hydrogen interstitial near the heterointerface of an amorphous ZrO2 film on amorphous Al2O3, 0.3 Å into the amorphous Al2O3 from interface 2, bonded to 1 O at charge +1, bonded to 2 Zr at charge -1 by TASK (remark: one site in one model; its depth differs with its charge; the same calculation in HSE06 missed its lab check) => defect level (+1/-1) above EV of a-ZrO2 3.11 eV